Simulation summary

1. Ba2MgSeO6 (Fm-3m): PBEsol (remark: doubtful) mean electronic relative permittivity 4.532, mean lattice thermal conductivity at 300 K 7.637 W/(m K), mean lattice thermal conductivity at 300 K with a single isotope of each element 7.723 W/(m K), long-wavelength refractive index (mean over directions) 2.129
2. zeta′-Au₅Sn, under 10 GPa pressure: HSE06 lowest optical phonon at the zone centre (negative if imaginary) 47.62 cm⁻¹
3. Rb₂NaLiTe₂ (P4̄m2): PET-OMat-S (machine-learned potential) (remark: without LO-TO splitting) top optical phonon 246 cm⁻¹
4. TiRhPtAu (Pmmm): MS-B86bl (remark: doubtful: the average over energy may be far from the value at the Fermi level itself, and can even change the other way) density of states within about 0.2 eV of the Fermi level 0.282 states/eV per atom